{"formula": "monoclinic HfO2", "sg": "P21/c", "case": "Y on Hf's site next to a vacancy of O, charge 0, spin 1/2, on the O site with 3 Hf at a mean 2.08 Å, about C1 symmetry, nucleus: Hf with 6 O at 2.04 to 2.23 Å, 3.45 Å from the atom with the most spin", "xc": "hybrid DFT (HSE06)", "remark": "hardly checked against measurements for such a metal; the orbital term is left out, and may be large; the isotropic part lacks core polarization", "¹⁷⁷Hf HFC principal value Aii (lowest in magnitude) [MHz]": 68.9, "¹⁷⁷Hf principal hyperfine coupling constant (middle by magnitude) [MHz]": 72.5, "principal component of A(¹⁷⁷Hf) with the largest absolute value [MHz]": 101}